Calculations on GeSi7 (P-4m2) with PBE0@PBE yield a calculated minimum direct band gap of 1.818 eV.